Calculations on LiSiB6 (Cmce, No. 64) with diffusion Monte Carlo on cohesion (with LDA's fixed nodes, against r²SCAN) yield a correction by diffusion Monte Carlo to the cohesive energy of -0.14 eV per atom.
Calculations on Be23Si5N22 (Pm, No. 6) with diffusion Monte Carlo on cohesion (with LDA's fixed nodes, against r²SCAN) yield a correction by diffusion Monte Carlo to the cohesive energy of -0.16 eV per atom.
Calculations on SiB2CS2 (P3m1) with diffusion Monte Carlo on cohesion (with LDA's fixed nodes, against r²SCAN+rVV10) yield a correction by diffusion Monte Carlo to the cohesive energy of -0.14 eV per atom.
Calculations on Na2CBr (Immm, No. 71) with diffusion Monte Carlo on cohesion (with LDA's fixed nodes, against r²SCAN) yield a correction by diffusion Monte Carlo to the cohesive energy of 0.07 eV per atom.
With diffusion Monte Carlo on cohesion (with LDA's fixed nodes, against r²SCAN), we obtain for andalusite (Al2SiO5) a correction by diffusion Monte Carlo to the cohesive energy of 0.02 eV per atom.
Calculations on Cs2CI (I-42d) with diffusion Monte Carlo on cohesion (with LDA's fixed nodes, against r²SCAN) yield a correction by diffusion Monte Carlo to the cohesive energy of 0.08 eV per atom.
Calculations on rutile-type silicon dioxide with diffusion Monte Carlo on cohesion (with LDA's fixed nodes, against r²SCAN) yield a correction by diffusion Monte Carlo to the cohesive energy of 0.00 eV per atom.
With diffusion Monte Carlo on cohesion (with LDA's fixed nodes, against r²SCAN), we obtain for cristobalite-type boron arsenate (I-4, No. 82) a correction by diffusion Monte Carlo to the cohesive energy of 0.07 eV per atom.